We ran r2SCAN meta-GGA on MgSn(BO3)2 (R-3) and found that its lattice thermal conductivity along the most conductive direction at 300 K (BTE, r2SCAN) is 17.69 W m⁻¹ K⁻¹. We ran r2SCAN+rVV10 on MgSc2S4 (Fd-3m) (temperature: 300) and found that its lattice thermal conductivity along the most conductive direction at 300 K (BTE, r2SCAN) is 10.44 W m⁻¹ K⁻¹, its mean κ_lat at 300 K with no phonon–isotope scattering (r2SCAN phonon BTE) is 10.52 W m⁻¹ K⁻¹, its 4-phonon to total scattering rate ratio for heat-carrying modes (phonon BTE, r2SCAN, 300 K) is 6.3 %, its thermal-conductivity-weighted median phonon mean free path at 300 K from r2SCAN BTE calculations is 125.6 nm, its r2SCAN phonon thermal conductivity in the a direction at 300 K from Boltzmann transport theory is 10.44 W m⁻¹ K⁻¹ and its lattice thermal conductivity along the b axis at 300 K (BTE, r2SCAN) is 10.44 W m⁻¹ K⁻¹. We ran r2SCAN+rVV10 on ordered CdTe0.8S0.2 (R3m) and found that its lattice thermal conductivity along the most conductive direction at 300 K (BTE, r2SCAN) is 3.17 W m⁻¹ K⁻¹ and its κL enhancement of the isotopically pure crystal over natural abundance at 300 K in r2SCAN with van der Waals interactions is 0.9 %. When Ga4SnSb2Se (I-42m) is calculated with r2SCAN meta-GGA, the lattice thermal conductivity along the most conductive direction at 300 K (BTE, r2SCAN) is 10.33 W m⁻¹ K⁻¹ and the κL(isotopically pure)/κL(natural) − 1 (r2SCAN, 300 K) is 1.74 %.